Computed values

MoZn3 (space group P63/mmc), (0001) surface, 15.5 Å film
functional: GGA-PBEsol
γ$_{surf}$: 1.88 J m-2